We ran r2SCAN on Mg₂₆O₂₅ in R3̄, No. 148 and found that its bulk modulus K is 159 GPa.
When Cu₆AuO₈ in Immm, No. 71 is calculated with r2SCAN, the E_f is -0.63 eV per atom.